{"formula": "marcasite-type RuP2", "sg": "Pnnm", "observed": "optical gap = 0.8 eV (single crystal, 298 K, contains 0.85 wt% Sn from flux, optical absorption edge)", "xc": "rev-vdW-DF2", "remark": "on a k-mesh that can miss the band edges", "theoretical bandgap energy [eV]": 0.53}
{"formula": "O-deficient, Sm-doped monoclinic ZrO2 (P21/c), 12.5% of cation sites holding Sm and 3.12% of O sites empty for charge neutrality", "case": "cell and ions relaxed to zero stress, single Zr28Sm4O62 SQS cell", "xc": "HSE06 hybrid DFT", "remark": "not checked against measurements; 4f levels left out", "theoretical bandgap energy (counting any defect levels) [eV]": 5.17}
{"formula": "tetragonal (P42/nmc) ZrO2 with Co on 6.25% of the cation sites and compensating vacancies on 3.12% of the O sites", "case": "stress-free, one quasi-random Zr30Co2O62 cell", "xc": "HSE06 on r2SCAN+rVV10 geometries", "remark": "not checked against measurements", "theoretical bandgap energy (counting any defect levels) [eV]": 4.60}
{"formula": "calcium-doped tetragonal Hf0.5Zr0.5O2 (space group P42/nmc) with Ca on 3.12% of its cation sites and compensating vacancies on 1.56% of its O sites", "case": "polar-phase (111) in-plane lattice, ε_∥ = +2%, this phase in its lowest-energy epitaxial orientation, single quasirandom Zr16Hf15CaO63 supercell", "xc": "HSE06 on r2SCAN+rVV10 geometries", "remark": "not checked against measurements; the tetragonal cell is distorted, and is tetragonal only on average", "theoretical bandgap energy (counting any defect levels) [eV]": 5.59}
{"formula": "rutile-phase TiO2 containing 2 Al in place of Ti and 1 vacant O site per 16 formula units", "case": "lowest arrangement found, (101) film strained 50% of the way to the lattice of SnO2, space group P1", "xc": "HSE06 on r2SCAN+rVV10 geometries", "remark": "not checked against measurements; the rutile cell can't hold a distortion that may lower it; for one orientation of the dopants", "theoretical bandgap energy [eV]": 3.62}
{"formula": "an SnS-type monolayer of SnTe", "case": "at +4% strain along the armchair axis with the other axis held, relaxed from a polar start", "xc": "DFT (PBEsol)", "remark": "not checked against measurements", "theoretical bandgap energy [eV]": 0.57}
{"formula": "anatase TiO2:Sc,Mo (2 Sc and 1 Mo at Ti sites, 16-formula-unit cell)", "case": "lowest-energy configuration in the search, zero-stress geometry, symmetry P-4m2", "xc": "DD-PBE0 on r2SCAN+rVV10 geometries", "remark": "not checked against measurements", "theoretical bandgap energy [eV]": 3.54}
{"formula": "Ga+Ta co-substituted ZrO2 with the tetragonal P42/nmc structure (cation-site fractions: 12.5% Ga, 12.5% Ta)", "case": "cell and ions relaxed to zero stress, single Zr24Ga4Ta4O64 SQS cell", "xc": "HSE06 hybrid DFT", "remark": "not checked against measurements; the tetragonal cell is distorted, and is tetragonal only on average", "theoretical bandgap energy (counting any defect levels) [eV]": 5.50}
{"formula": "ZrO2, polar orthorhombic phase (Pca21)", "case": "(001) thin film, -2% biaxial misfit strain, collective polarization reversal with the roles of the polar and spacer layers interchanged", "xc": "HSE06 on r2SCAN+rVV10 geometries", "theoretical bandgap energy (at the transition state) [eV]": 5.85}
{"formula": "HfS2/Ga2S3 heterobilayer with polar α-In2Se3-type Ga2S3", "case": "1×1 on 1×1 supercell, polar layer strained to match, polarization pointing away from HfS2, which sits on the sixfold-coordinated side", "xc": "rev-vdW-DF2", "remark": "not checked against measurements", "theoretical bandgap energy [eV]": 1.13}
{"formula": "B-doped rocksalt Al0.67Sc0.33N with 2.08% of the cation sites substituted", "case": "cell and ions relaxed to zero stress, single Al31Sc16BN48 SQS cell", "xc": "HSE06 on r2SCAN+rVV10 geometries", "remark": "this method missed its lab check", "theoretical bandgap energy (counting any defect levels) [eV]": 2.64}
{"formula": "vacancy-compensated layered hexagonal AlN (buckling fixed at zero, 18.8 cation% Zn, 6.25% of N sites vacant)", "case": "cell and ions relaxed to zero stress, single Al39Zn9N45 SQS cell", "xc": "DFT-LDA", "remark": "the same calculation in HSE06 missed its lab check", "theoretical bandgap energy (counting any defect levels) [eV]": 0.60}
{"formula": "wurtzite AlN alloyed with Be and Hf at 16.7% and 16.7% of the cation sites, respectively", "case": "fully relaxed, one Al32Be8Hf8N48 SQS, uniform switching through the layered hexagonal (P6_3/mmc) structure", "xc": "HSE06 on r2SCAN+rVV10 geometries", "theoretical bandgap energy (at the transition state) [eV]": 1.88}
{"formula": "polar orthorhombic (Pca21) HfO2 with Ba on 3.12% of the cation sites and compensating vacancies on 1.56% of the O sites", "case": "(001) film at 0% biaxial strain, one quasi-random Hf31BaO63 cell, uniform polarization reversal with oxygen crossing the cation planes, through Pbcm", "xc": "HSE06 on r2SCAN+rVV10 geometries", "theoretical bandgap energy (at the transition state) [eV]": 5.11}
{"formula": "La–Y co-doped polar o-phase ZrO2 (Pca2_1) with La on 3.12% and Y on 3.12% of cation sites, compensated by vacancies on 1.56% of O sites", "case": "cell and ions relaxed to zero stress, single Zr30LaYO63 SQS cell", "xc": "DFT (PBEsol)", "remark": "not checked against measurements", "theoretical bandgap energy (counting any defect levels) [eV]": 3.36}
{"formula": "Gd–Ti co-doped polar o-phase HfO2 (Pca2_1) with Gd on 6.25% and Ti on 3.12% of cation sites, compensated by vacancies on 1.56% of O sites", "case": "cell and ions relaxed to zero stress, single Hf29Gd2TiO63 SQS cell", "xc": "HSE06 hybrid DFT", "remark": "not checked against measurements; 4f levels left out", "theoretical bandgap energy (counting any defect levels) [eV]": 4.43}
{"formula": "6.25 cat% Y-doped polar orthorhombic ZrO2 (Pca21) with charge-compensating vacancies on 1.56% of the oxygen sites and dopants sequentially filling neighboring cation layers perpendicular to the c axis", "case": "Zr30Y2O63 cell at zero stress, coherent polarization reversal via the tetragonal structure", "xc": "HSE06 on r2SCAN+rVV10 geometries", "theoretical bandgap energy (at the transition state) [eV]": 5.37}
{"formula": "polar orthorhombic Hf0.5Zr0.5O2 (space group 29) with a cation-site Ge fraction of 6.25%", "case": "(111) film with ε_xx = ε_yy = -1% in the film plane, one Hf15Zr15Ge2O64 SQS supercell, homogeneous reversal, former spacer layers carrying the polarization afterwards and former polar layers acting as spacers", "xc": "HSE06 on r2SCAN+rVV10 geometries", "theoretical bandgap energy (at the transition state) [eV]": 5.80}
{"formula": "5-layer stack of WS2 in AbA BcB CaC BcB CbC stacking", "case": "stacking order: bottom → top, anions: uppercase", "xc": "DFT-LDA", "remark": "not checked against measurements", "theoretical bandgap energy [eV]": 0.94}
{"formula": "(100)-oriented 180° domain wall in tetragonal KNbO3", "case": "ε_11 = ε_22 = -1%, P ∥ x_3", "xc": "r2SCAN+rVV10", "remark": "not checked against measurements", "theoretical bandgap energy (of a single domain, on the supercell's k-mesh) [eV]": 2.08, "theoretical bandgap energy (with the walls, on the supercell's k-mesh) [eV]": 2.08, "ΔE_v (relative to single domain) [eV]": 0.00, "CBO relative to a single domain [eV]": -0.01}
{"formula": "tetragonal (P42/nmc) Hf0.5Zr0.5O2 with La on 12.5% of the cation sites and compensating vacancies on 3.12% of the O sites", "case": "clamped to the polar phase's (001) plane at -2% biaxial strain, in its own lowest orientation, one quasi-random Hf14Zr14La4O62 cell", "xc": "DFT-LDA", "remark": "not checked against measurements; the tetragonal cell is distorted, and is tetragonal only on average", "theoretical bandgap energy (counting any defect levels) [eV]": 3.81}
{"formula": "the 180° domain wall on (31-40) in wurtzite GaP", "case": "an IDB* with a kink every 3½ cells, whose step moves those kinks", "xc": "r2SCAN+rVV10", "remark": "not checked against measurements; small changes of the gap are unreliable", "theoretical bandgap energy (of a single domain, on the supercell's k-mesh) [eV]": 1.73, "theoretical bandgap energy (with the walls, on the supercell's k-mesh) [eV]": 1.74, "ΔE_v (relative to single domain) [eV]": -0.03, "CBO relative to a single domain [eV]": -0.02}
{"formula": "(Ca, Si) co-doped layered hexagonal GaN with 16.7% Ca and 16.7% Si on the cation sites, layers held flat", "case": "cell and ions relaxed to zero stress, single Ga32Ca8Si8N48 SQS cell", "xc": "HSE06 on r2SCAN+rVV10 geometries", "remark": "this method missed its lab check", "theoretical bandgap energy (counting any defect levels) [eV]": 2.19}
{"formula": "monoclinic (P21/c) ZrO2 with Pb on 6.25% of the cation sites and compensating vacancies on 3.12% of the O sites", "case": "stress-free, one quasi-random Zr30Pb2O62 cell", "xc": "r2SCAN meta-GGA", "remark": "not checked against measurements", "theoretical bandgap energy (counting any defect levels) [eV]": 3.27}